According to DFT-LDA, a nanosheet of ZrSnS$_2$Se$_2$ (biaxially strained in plane by +2.4%) has a N(E) within ~0.2 eV of E$_F$ of 0.202 states/eV per atom.